Simulation summary

Task: estimate the DFT (r2SCAN) result for orthorhombic HfZr3 in Imm2.
Answer: L* value 84, a* (CIELAB colour) -2, CIELAB b* 2 and C* (CIELAB color) 3

Q: What does DFT (r2SCAN) give for tetragonal AgAl4Ca2Zn3 in P-4m2?
A: The L* value is 79, the a* (CIELAB colour) is -2, the CIELAB b* is 1 and the C* (CIELAB color) is 2.

Task: estimate the DFT (r2SCAN) result for cubic AuBa2Pt in Fm-3m.
Answer: L* value 71, a* (CIELAB colour) -7, CIELAB b* -5 and C* (CIELAB color) 9

Q: What does DFT (r2SCAN) give for orthorhombic BiPd5 in Cmme?
A: The L* value is 83, the a* (CIELAB colour) is -1, the CIELAB b* is 5 and the C* (CIELAB color) is 5.